{"compound": "ZnO", "system": "silicon–magnesium defect pair (Si_Zn–Mg_Zn), charge +2, Cs symmetry, local vibrational mode: the highest of 9 found about its light atoms", "method": "RPBE at r2SCAN's lattice", "remark": "its lab check passed, but had no case like this; further local modes may be missing", "ω_harm [cm⁻¹]": 830}